Simulation summary

At the PET-MAD-S 1.6 (machine-learned potential) level, the (010) facet of FrRbCu2Te2 (Cm) (4.3 Å film) shows a specific surface energy of 0.42 J/m^2.